DFT results

r²SCAN+rVV10 run on sodium aluminum telluride NaAlTe2 (#140), (100)-oriented surface, Te termination above NaAl finished: specific surface energy = 0.26 J/m²
r2SCAN meta-GGA run on magnesium hafnium nitride MgHfN2 (#141), (101)-oriented surface, MgN termination above HfN finished: specific surface energy = 1.73 J/m²
r2SCAN meta-GGA run on (101)-oriented AgCu2S4Sb surface (#121), a half-occupied layer of Ag termination above S finished: specific surface energy = 0.35 J/m²
r2SCAN meta-GGA run on (010)-oriented zinc selenite surface (#61), O termination above Se finished: specific surface energy = 0.52 J/m²
r2SCAN meta-GGA run on (201)-oriented lanthanum disulfide surface (#62), S termination above S and 2 S finished: specific surface energy = 0.57 J/m²
r2SCAN meta-GGA run on (111)-oriented intermetallic CoGa3 surface (#136), a half-occupied layer of Ga termination above Ga finished: specific surface energy = 1.08 J/m²
r2SCAN meta-GGA run on (110)-oriented cubic hafnium(IV) nitride surface, a half-occupied layer of Hf termination above HfN finished: specific surface energy = 2.39 J/m²
r2SCAN meta-GGA run on zirconium tantalum carbide ZrTa2C3 (#71), (011)-oriented surface, a half-occupied layer of Zr termination above C finished: specific surface energy = 2.82 J/m²
r2SCAN meta-GGA run on Y2AlSi2 (Immm), (011) surface, ending in YSi over Al finished: specific surface energy = 1.22 J/m²
r2SCAN meta-GGA run on Ti3Pt5 (Ibam), (010) surface, ending in half a plane of Pt over half a plane of Pt and Ti finished: specific surface energy = 2.24 J/m²
r2SCAN meta-GGA run on yttrium aluminum germanide YAlGe (#63), (010)-oriented surface, Y termination above Ge finished: specific surface energy = 1.36 J/m²
r2SCAN meta-GGA run on (010)-oriented Cu2S3Si surface (#36), Cu2S3Si termination above Cu2S3Si finished: specific surface energy = 0.40 J/m²